First-principles data

Formula; Symmetry; Method; T_MFA [K]; Weiss temperature [K]; Spin-wave bandwidth [meV]; Maximum magnon velocity [km s⁻¹]
Sr2Cu(PO4)2; C2/m; r2SCAN+U; 42; -43; 22; 17